Formula  Space group  System  Functional  Remark  Result
β-MoGe2  -  -  r2SCAN+rVV10  doubtful: the average over energy may be far from the value at the Fermi level itself, and can even change the other way  electronic DOS in a window of about ±0.4 eV centered on the Fermi energy 0.198 states/eV per atom
hexagonal TiZrCSe  P-6m2  neutral N at an interstitial site, 32-atom cell  OFR2  -  electronic DOS in a window of about ±0.4 eV centered on the Fermi energy 0.319 states/eV per atom
1T-HfTe2  -  K on the Hf site, 1 in 9  DFT (PBEsol)  -  electronic DOS in a window of about ±0.4 eV centered on the Fermi energy 0.366 states/eV per atom
Zr2S3  R-3  Hf substituting for Zr (site 2 of 3), 1 in 16  HSE06 hybrid DFT  -  electronic DOS in a window of about ±0.4 eV centered on the Fermi energy 0.322 states/eV per atom
monoclinic Sn2GeTe3Se  Cm  -  DFT-LDA  -  electronic DOS in a window of about ±0.4 eV centered on the Fermi energy 0.371 states/eV per atom; GH 15.88 GPa; E_Hill 41.90 GPa; maximum zone-centre vibrational frequency of the computational cell 187.8 cm-1; ΔE_mix vs. C2/m Sn2GeTe4 and C2/m Sn2GeSe4 2.852 meV atom⁻¹; νH 0.320
Ca3Ag2Zn  C2/m  Li substituting for Ag, 1 in 8  HSE06 hybrid DFT  -  electronic DOS in a window of about ±0.4 eV centered on the Fermi energy 0.640 states/eV per atom
AlB2-type CrB2  P6/mmm  Lu substituting for Cr, 1 in 8  HSE06 hybrid DFT  -  electronic DOS in a window of about ±0.4 eV centered on the Fermi energy 0.177 states/eV per atom; DOS spin polarization near EF 10.98 %; total magnetization of the cell 15.92 μB; maximum spin magnetic moment on a single atom 2.558 μB
A15 V3Pd  Pm-3n  In substituting for V, 1 in 24  DFT (PBEsol)  -  electronic DOS in a window of about ±0.4 eV centered on the Fermi energy 1.224 states/eV per atom
Hf3ZrC2N2  R3m  O substituting for C (next to 3 Hf and 3 Zr), 1 in 8  r2SCAN meta-GGA  -  electronic DOS in a window of about ±0.4 eV centered on the Fermi energy 0.245 states/eV per atom
tetragonal NiFe2V  P4/mmm  neutral H at an interstitial site, 32-atom cell  r2SCAN+rVV10  doubtful  electronic DOS in a window of about ±0.4 eV centered on the Fermi energy 0.539 states/eV per atom; DOS spin polarization near EF -83.65 %; total magnetization of the cell 21.57 μB; maximum spin magnetic moment on a single atom 2.425 μB
rhombohedral SnAu5  R32  Ga on the Au site (next to 9 Au and 3 Sn), 1 in 20  HSE12  doubtful  electronic DOS in a window of about ±0.4 eV centered on the Fermi energy 0.208 states/eV per atom
cubic CuNiCoTi  F-43m  -  HSE06 hybrid DFT  -  electronic DOS in a window of about ±0.4 eV centered on the Fermi energy 0.359 states/eV per atom